{"formula": "Re3NiB", "sg": "P6_3/mmc, no. 194", "xc": "DFT-r2SCAN", "formation energy [eV per atom]": 0.11}
{"formula": "RbNaCdSe2", "sg": "Cccm, no. 66", "xc": "r2SCAN+rVV10", "net magnetic moment [μB per atom]": 0.00}
{"formula": "Tl2Mn(PO4)2(OH)2", "sg": "P2_1/c, no. 14", "xc": "r2SCAN+U", "remark": "the magnetic order is undecided", "net magnetic moment [μB per atom]": 0.00}
{"formula": "NaMg4Ag5", "sg": "P4/m", "case": "no spin", "xc": "DFT-r2SCAN", "theoretical band gap [eV]": 0.00}